Calculations on B1 TiC (uniaxially strained by -0.75% along [001]) with DFT (LDA) yield a calculated VBM–CBM gap of 0.0 eV.

Calculations on Mg2Cd3S3Te2 [R3m] with DFT (PBEsol) yield a mean atomic volume of 28 Å³/atom.

With DFT (PBEsol), we obtain for In6GaNAs6 [R3m] a mean atomic volume of 26 Å³/atom.

Calculations on Rh7Al [Fm-3m] with DFT (r2SCAN) yield a lowest Γ-point phonon frequency excluding acoustic modes (imaginary reported as negative) of 120.1 cm^-1.

With HSE03, we obtain for SrAuIn2Ge [I4mm] a lowest Γ-point phonon frequency excluding acoustic modes (imaginary reported as negative) of 55.97 cm^-1.

Calculations on Mn2OsSi [F-43m] with PET-OMat-S (machine-learned potential) (remark: not the ground state) yield a Voigt–Reuss–Hill shear modulus of 129.5 GPa, a Hill-averaged Young's modulus of 331.3 GPa, an elastic stiffness coefficient c11 of 389.1 GPa, an elastic stiffness coefficient c12 of 180.0 GPa, an elastic stiffness coefficient c44 of 149.4 GPa and a polycrystalline Poisson's ratio ν (Hill average) of 0.279.

With hybrid DFT (HSE06), we obtain for CaIn2Si2 [P-3m1] a density of states N(E) averaged over approximately EF ± 0.2 eV of 0.075 states/eV per atom.

Calculations on TaIrCu [Cmcm] with PET-OMAD-S (machine-learned potential) yield an incompressibility of 241 GPa.